* gas-phase reaction [Al(SH)3]2 → 2 Al(SH)3: a collision-limit estimate on ωB97M(2)//PBE0-D3(BJ) (remark: not checked against measurements) upper bound on log10(k∞/s⁻¹) at 200 °C 4.0, upper bound on log10(k∞/s⁻¹) at 300 °C 6.6, upper bound on log10(k∞/s⁻¹) at 400 °C 8.5
* gas-phase reaction Ta(OtBu)5 → Ta(OtBu)4 + OtBu: a collision-limit estimate on ωB97M-V//PBE0-D3(BJ) (remark: not checked against measurements) upper bound on log10(k∞/s⁻¹) at 200 °C -24.0, upper bound on log10(k∞/s⁻¹) at 300 °C -15.9, upper bound on log10(k∞/s⁻¹) at 400 °C -10.3
* gas-phase reaction Ta(NtBu)(OEt)3 → Ta(NtBu)(OEt)2 + OEt: a collision-limit estimate on CCSD(T)//PBE0-D3(BJ) (remark: not checked against measurements) upper bound on log10(k∞/s⁻¹) at 200 °C -31.7, upper bound on log10(k∞/s⁻¹) at 300 °C -22.4, upper bound on log10(k∞/s⁻¹) at 400 °C -15.8
* gas-phase reaction Ge(vinyl)Cl3 → GeCl3 + vinyl: a collision-limit estimate on PBE0-D3(BJ) (remark: not checked against measurements) upper bound on log10(k∞/s⁻¹) at 200 °C -18.4, upper bound on log10(k∞/s⁻¹) at 300 °C -11.9, upper bound on log10(k∞/s⁻¹) at 400 °C -7.3
* gas-phase reaction VEt4 → VEt3 + Et: a collision-limit estimate on CCSD(T)//PBE0-D3(BJ) (remark: not checked against measurements) upper bound on log10(k∞/s⁻¹) at 200 °C -2.6, upper bound on log10(k∞/s⁻¹) at 300 °C 1.3, upper bound on log10(k∞/s⁻¹) at 400 °C 4.1
* gas-phase reaction AsMe2Cl → AsMe2 + Cl: a collision-limit estimate on PBE0-D3(BJ) (remark: not checked against measurements) upper bound on log10(k∞/s⁻¹) at 200 °C -20.5, upper bound on log10(k∞/s⁻¹) at 300 °C -14.0, upper bound on log10(k∞/s⁻¹) at 400 °C -9.5
* gas-phase reaction S(NMe2) → S + NMe2: a collision-limit estimate on ωB97M-V//PBE0-D3(BJ) (remark: not checked against measurements) upper bound on log10(k∞/s⁻¹) at 200 °C -18.5, upper bound on log10(k∞/s⁻¹) at 300 °C -12.3, upper bound on log10(k∞/s⁻¹) at 400 °C -7.9
* gas-phase reaction Mo(acac)3 → Mo(acac)2 + acac, acac: acetylacetonato: a collision-limit estimate on ωB97M(2)//PBE0-D3(BJ) (remark: not checked against measurements) upper bound on log10(k∞/s⁻¹) at 200 °C -23.5, upper bound on log10(k∞/s⁻¹) at 300 °C -15.7, upper bound on log10(k∞/s⁻¹) at 400 °C -10.1
* gas-phase reaction Zr(NMe2)3(SH) → Zr(NMe2)3 + SH: a collision-limit estimate on ωB97M(2)//PBE0-D3(BJ) (remark: not checked against measurements) upper bound on log10(k∞/s⁻¹) at 200 °C -27.5, upper bound on log10(k∞/s⁻¹) at 300 °C -19.7, upper bound on log10(k∞/s⁻¹) at 400 °C -14.2
* the gas-phase reaction TaCl4(iPr-amd) → TaCl4 + iPr-amd, iPr-amd: N,N'-diisopropylacetamidinato: a collision-limit estimate on PBE0-D3(BJ) (remark: not checked against measurements) upper bound on log10(k∞/s⁻¹) at 200 °C -20.8, upper bound on log10(k∞/s⁻¹) at 300 °C -13.5, upper bound on log10(k∞/s⁻¹) at 400 °C -8.3
* gas-phase reaction Ca(iPr-fmd)2 → Ca(iPr-fmd) + iPr-fmd, iPr-fmd: N,N'-diisopropylformamidinato: a collision-limit estimate on ωB97M(2)//PBE0-D3(BJ) (remark: not checked against measurements) upper bound on log10(k∞/s⁻¹) at 200 °C -27.7, upper bound on log10(k∞/s⁻¹) at 300 °C -19.2, upper bound on log10(k∞/s⁻¹) at 400 °C -13.3
* gas-phase reaction MoO2I2 → MoOI2 + O: a collision-limit estimate on ωB97M-V//PBE0-D3(BJ) (remark: not checked against measurements; unsure, as CCSD(T) disagrees) upper bound on log10(k∞/s⁻¹) at 200 °C -42.9, upper bound on log10(k∞/s⁻¹) at 300 °C -32.3, upper bound on log10(k∞/s⁻¹) at 400 °C -24.8